- La4Mg3Co2 (space group P2/m): r²SCAN largest local spin moment inside an integration sphere 1.31 μ_B
- CoEuNSi (space group P4/nmm, #129): r²SCAN Eu 5d contribution to N(EF) in states per eV per Eu atom 0.18, Eu 4f contribution to N(EF) in states per eV per Eu atom 1.61, Co 3d contribution to N(EF) in states per eV per Co atom 0.66, Si 3p contribution to N(EF) in states per eV per Si atom 0.11, N 2p contribution to N(EF) in states per eV per N atom 0.16
- Sc6Ir5Cu (space group Immm): r²SCAN wavelength of the reflectance dip 400 nm, R_min at the reflectivity dip 30 %
- CSc2Si2Y2 (space group I4/mmm, #139): r²SCAN optical reflectivity R at 450 nm 45 %, optical reflectivity R at 550 nm 50 %, optical reflectivity R at 633 nm 49 %, optical reflectivity R at 650 nm 49 %
- ClHLu (space group R-3m, #166): r2SCAN+rVV10 incompressibility 40 GPa
- TlAuSnS3 (space group P21/m): r2SCAN+rVV10 band center ε_5s − E_VBM of occupied Sn states -8.15 eV, n(Sn 5p) per atom summed over filled states 2.0, n(S 3p) per atom summed over filled states 4.6, band center ε_3p − E_VBM of occupied S states -2.66 eV
- Na2Co2(C2O4)3·2H2O (space group P21/c): r2SCAN+U+rVV10 slope of Eg versus pressure -37.6 meV/GPa, calculated dE_g/d ln V 1.03 eV, calculated volume deformation potential of the minimum direct band gap 1.01 eV, d ln M/d ln V -0.01, bulk modulus B 27.4 GPa
- Ag3Cu2PuO6 (silver copper plutonium oxide) (space group C2/m, #12): HSE calculated energy gap 2.30 eV
- O9ScSe3 (space group Cc, #9): r²SCAN n(Sc 3d) per atom summed over filled states 1.1, band center ε_3d − EF of occupied Sc states -3.87 eV, n(Se 4p) per atom summed over filled states 1.8, band center ε_4p − EF of occupied Se states -5.57 eV, n(O 2p) per atom summed over filled states 4.8, band center ε_2p − EF of occupied O states -3.01 eV
- La3AlO6 (space group Cmc21): r2SCAN shifted to the HSE06 gap E_onset (direct absorption, α = 1/μm) 6.05 eV, calculated absorption onset relative to the band gap 0.25 eV, E_onset (direct absorption, α = 10/μm) 6.43 eV, absorption coefficient at 589 nm from direct transitions 0.00 per μm, photovoltaic efficiency limit of a 0.5 μm film from direct optical transitions 0.0 %
- Fe-Rh-Ir compound Fe5Rh4Ir (space group P4/mmm, #123): r²SCAN ε2^inter(0.5 eV) 17, ε2^inter(0.75 eV) 17, ε2^inter(1 eV) 22, ε2^inter(1.25 eV) 20, ε2^inter(1.5 eV) 22, ε2^inter(2 eV) 23
- Cu2MgMn4O24P6 (space group P1, #1): r2SCAN+U dNN(P–O) 1.49 Å, dNN(Mn–O) 1.84 Å, dNN(Cu–O) 1.92 Å, dNN(Mg–O) 2.02 Å
- Y6Al2Sn (space group Immm): r²SCAN n(Sn 5p) per atom summed over filled states 3.1, band center ε_5p − EF of occupied Sn states -2.26 eV
- BaTb2Te4 (barium terbium telluride) (space group Pnma, #62): r2SCAN+rVV10 n(Ba 5p) per atom summed over filled states 6.0, band center ε_5p − E_VBM of occupied Ba states -13.33 eV, n(Tb 5d) per atom summed over filled states 1.9, n(Te 5s) per atom summed over filled states 1.7, band center ε_5s − E_VBM of occupied Te states -10.38 eV, n(Te 5p) per atom summed over filled states 4.8
- RhPtAuIn (space group F-43m): r²SCAN DOS at EF with SOC 0.21 per eV per atom
- C12H32N2O9 (space group C2, #5): r2SCAN+rVV10 11 component of the elastic stiffness tensor in Voigt notation 47.4 GPa, 12 component of the elastic stiffness tensor in Voigt notation 17.7 GPa, 13 component of the elastic stiffness tensor in Voigt notation 9.6 GPa, 22 component of the elastic stiffness tensor in Voigt notation 40.2 GPa, 23 component of the elastic stiffness tensor in Voigt notation 7.8 GPa, 33 component of the elastic stiffness tensor in Voigt notation 16.4 GPa